First-principles data

Task: estimate the r²SCAN result for LiICl2 in R-3m (remark: doubtful: it relaxed to a cell whose proportions differ from the given one's by over 8%).
Answer: harmonic average of the effective mass of holes over crystal directions 1.663 m₀